Simulation summary

Formula & Symmetry & Case & Theory & Average volume per atom [Å^3/atom] \\
\hline
Ga1 N4 Y3 & C2/m, monoclinic & at 6 GPa & PBE & 13.2 \\
ordered Si$_{0.5}$Ge$_{0.5}$ & P3m1, trigonal & - & PBEsol & 21.4 \\
Al2 Ge1 O7 Si1 & Cm, monoclinic & ε$_{biax}$ = -0.75% in the (001) plane & PET-OMat-S (machine-learned potential) & 10.7 \\
C2 Si1 Ta1 & P6$_3$mc, hexagonal & - & PBEsol & 12.2 \\